Calculated properties

At the SevenNet-0 (machine-learned potential) level, LiLuRhSb (Imm2, no. 44) shows a bulk modulus B of 114 GPa.
According to hybrid DFT (HSE06), SrAg5In (I-4m2) has a DOS within ~0.2 eV of EF of 0.334 states/eV per atom.
According to DFT (r2SCAN), the neutral point defect v_Ge in IrGe2 (Fm-3m, no. 225) (24-atom supercell) has an avg. 1NN radial relaxation around the defect (+ outward, − inward) of 0.103 Å and a displacement d_max of the most displaced host atom of 0.103 Å.
At the DFT-PBEsol level, BeCdPb2As4 (C2, no. 5) shows an average volume per atom of 26.1 Å³ per atom.
At the DFT-PBEsol level, the neutral point defect La_Cu (4-fold site) in CaLa2Cu4Si4 (Immm, no. 71) (33-atom cell, μi = μi(pure element)) shows a defect formation energy of 2.56 eV.
At the r2SCAN+D3(BJ) level, a 2D form of Y2CI2 (P-3m1, no. 164) (1 ML) shows an energy of cleavage of 0.27 J/m2.
At the DFT (r2SCAN) level, Co5CuGa4(101) surface (P4/mmm, no. 123) (d_slab = 11.1 Å) (remark: doubtful) shows a DOS within ~0.2 eV of EF of 0.493 states/eV per atom, a spin polarisation in the vicinity of the Fermi level of -16.90 % and a maximum spin magnetic moment on a single atom of 1.956 μ_B.
According to r2SCAN+rVV10, the point defect Yb_Lu in zircon-type LuVO4 (1-in-6 replacement) has a total magnetic moment per cell of 1 μ_B and a maximum spin magnetic moment on a single atom of 0.937 μ_B.
At the hybrid DFT (HSE06) level, Cu2NiAsS4(100) surface (I-42m, no. 121) (d_slab = 5.2 Å) shows a calculated band-gap energy of 0.00 eV.
At the MACE-MPA-0 (machine-learned potential) level, HfTiNi2Si2(11-20) surface (R3m, no. 160) (d_slab = 7.9 Å) shows a surface energy of 2.05 J/m2.
According to SCAN, PbAt2 (P63mc) has an effective mass of electrons of 0.22 mₑ.
At the DFT-PBEsol level, the neutral point defect v_Sb (site 2 of 5) in In5AlPSb5 (P1, no. 1) (36-atom cell, μi = μi(pure element)) (remark: doubtful) shows a defect formation energy of 2.48 eV.
According to hybrid DFT (HSE06), the neutral point defect Au_Bi in Mg6AuBi2 (P-62m, no. 189) (27-atom supercell) has a DOS within ~0.4 eV of EF of 0.268 states/eV per atom.
According to DFT (LDA), ScSe (P6_3/mmc, no. 194) has a calculated band-gap energy of 0.00 eV.
According to vdW-DF3-opt1, the point defect Ge_C (next to 4 Si) in Ti2Si3C5 (Imm2, no. 44) (1-in-25 replacement) has a substitution energy of 2.30 eV.
At the BEEF-vdW level, Mn4VFeGe2N2 (I422, no. 97) (remark: doubtful) shows a net magnetic moment μ of 0.91 μB per atom.